We ran r2SCAN on Ba4SrN2S2 (C2/m, #12) and found that its electron effective mass is 0.36 m0.
We ran AM05 on LiAlS2 (R-3m, #166) and found that its atomic volume is 19.4 A^3/atom.
When Cu2SnSiO6 (Pmm2, #25) (using the Cu2SnGeO6 cell parameters) is calculated with PBEsol+DMFT, the largest lasting magnetic moment of any d shell in the paramagnetic regime is 0.892 μ_B and the largest unscreened (instantaneous) d-shell local moment is 0.956 μ_B.
When ZrTiAs2 (P-6m2) is calculated with PBEsol, the elastic tensor component C33 is 215.1 GPa, the elastic tensor component C44 is 123.3 GPa, the ν_VRH is 0.262, the polycrystalline longitudinal sound velocity is 5.893 km s⁻¹, the isotropic aggregate V_S is 3.347 km s⁻¹ and the Θ_D (elastic) is 420.3 K.
When Mg4RhAu (P4/mmm) is calculated with r²SCAN+SOC, the atomic volume is 17.7 A^3/atom.
We ran MACE-MPA-0 (machine-learned potential) on BaSrZnO2Br2 (Cm, #8) and found that its bulk modulus B_0 is 34 GPa.
We ran r2SCAN on KF2 (R-3m, #166) and found that its atomic volume is 21.0 A^3/atom.
We ran PET-MAD-S 1.6 (machine-learned potential) on FeSi-type RuSi (P213) (+0.5% uniaxial strain along [110]) and found that its lowest optical phonon frequency at Γ (imaginary shown as negative) is 136.3 cm⁻¹.
We ran PET-MAD-S 1.6 (machine-learned potential) on ZnY2Sc (P4/mmm, #123) and found that its elastic tensor component C44 is 41.89 GPa, its ν_VRH is 0.267, its polycrystalline longitudinal sound velocity is 4.293 km s⁻¹, its isotropic aggregate V_S is 2.420 km s⁻¹ and its Θ_D (elastic) is 270.5 K.
When LiMgTeI (R3m, #160) is calculated with PBEsol+D3(BJ), the harmonic average of the effective mass of holes over crystal directions is 0.475 m0.
We ran PBEsol on GaAlAsSb (P3m1) (-2.4% biaxial strain in the (0001) plane) and found that its atomic volume is 24.7 A^3/atom.
We ran MACE-MPA-0 (machine-learned potential) on Pb3SnTe4 (R-3m, #166) and found that its lowest optical phonon frequency at Γ (imaginary shown as negative) is 31.22 cm⁻¹.
We ran PBEsol on In4AlPSb4 (I-4m2, #119) and found that its elastic tensor component C44 is 30.17 GPa, its ν_VRH is 0.291, its empirical Vickers hardness estimate is 3.548 GPa, its polycrystalline longitudinal sound velocity is 3.880 km s⁻¹, its isotropic aggregate V_S is 2.106 km s⁻¹ and its Θ_D (elastic) is 221.6 K.
When MgAl2SeS2Te (P1, #1) is calculated with LDA (remark: doubtful: it includes the strain energy of another functional's geometry), the heat of formation is -1.00 eV/atom.
We ran PBEsol on LiZrSe2 (P-3m1, #164) (-0.75% uniaxial strain parallel to [0001]) and found that its lowest optical phonon frequency at Γ (imaginary shown as negative) is 146.5 cm⁻¹.
We ran r2SCAN on BeAg2TiSe4 (I-4, #82) (pressure: 3 GPa) and found that its dilatation ΔV/V is -4.368 %.
When Ba3SrMg4 (Im-3m) is calculated with PET-OMAD-S (machine-learned potential), the isotropic shear modulus μ (Hill approximation) is 9.81 GPa, the E_VRH is 24.73 GPa, the highest zone-center phonon frequency of the computed cell is 158.9 cm⁻¹, the energy of mixing ΔE_mix (reference states: BaMg and SrMg, both in space group Pmma) is 4.789 meV/atom, the ν_VRH is 0.261 and the polycrystalline longitudinal sound velocity is 3.055 km s⁻¹.
We ran HSE06 on LaCuS2 (P3m1, #156) and found that its lattice constant a is 4.135 Å, its c is 6.250 Å, its mass density is 4.784 g/cm^3, its mean NN distance is 2.479 Å, its min. La–1NN distance is 2.804 Å and its first-shell La bond distance (max.) is 2.949 Å. Measurements on LaCuS2 (monoclinic, P21/c) find a density of 5.29 g/cm³ (single crystal, directly measured density).
We ran HSE06 on YFeB2O6 (R-3, #148) (remark: not the ground state) and found that its heat of formation is -2.69 eV/atom.
We ran PET-OMat-S (machine-learned potential) on Rh8CoNi (P2/m, #10) and found that its heat of formation is 0.03 eV/atom.
When RuPb2 (I4/mcm, #140) is calculated with PBEsol, the atomic volume is 21.3 A^3/atom.
When AuBiOTe (Cmme) is calculated with OFR2 (remark: doubtful: the gap is so narrow that the bands may be crossed or inverted), the theoretical lowest direct bandgap is 0.187 eV.
When α-PbO2-type SiO2 is calculated with r2SCAN, the ε(0) is 10.7. When SiO2 (amorphous, silica glass) is measured, the static permittivity is 3.8 (298 K).
We ran r2SCAN on LaPtAuIn (R3m) and found that its mass density is 11.55 g/cm^3, its mean NN distance is 2.861 Å, its lattice constant a is 4.735 Å, its c is 14.35 Å and its average La-site bond length (14 nearest neighbors) is 3.380 Å.
When Al2GeTe (I-42d, #122) is calculated with SCAN (remark: doubtful: it includes the strain energy of another functional's geometry), the heat of formation is -0.24 eV/atom.
When Hg4SiGe3 (Pmm2, #25) is calculated with r2SCAN (remark: without LO-TO splitting), the maximum zone-center phonon frequency (no LO-TO splitting) is 377 cm⁻¹.
When BeZn4S3Te2 (R3m, #160) ((10-10) in-plane biaxial strain of -2%) is calculated with r²SCAN+D3(BJ)-ATM, the strain energy per atom is 6.706 meV/atom and the mean in-plane normal stress in the tension-positive convention is -2.470 GPa.
We ran r2SCAN on CrRh (Pmma, #51) (remark: without LO-TO splitting) and found that its maximum zone-center phonon frequency (no LO-TO splitting) is 259 cm⁻¹.
When Sr2PdPtGe6 (Amm2, #38) is calculated with HSE06, the bulk modulus B_0 is 83 GPa.
When LaAuSb2 (P4/nmm) is calculated with mBEEF, the density of states within about 0.2 eV of the Fermi energy is 0.264 states/eV per atom.
We ran r²SCAN+rVV10 on SnPtS3Te (P3m1, #156) (remark: without LO-TO splitting) and found that its maximum zone-center phonon frequency (no LO-TO splitting) is 325 cm⁻¹.
We ran PBEsol on Mg4CuAg2 (R-3m, #166) and found that its heat of formation is -0.11 eV/atom.